First-principles data

When copper(I) oxide (Pn-3m, no. 224) (uniaxial strain ε = +3% along [111]) is calculated with HSE06+D3(BJ), the theoretical E_gap is 2.04 eV. Measurements on unstrained Cu2O (Pn-3m) find a band gap of 2.0 eV (0 K).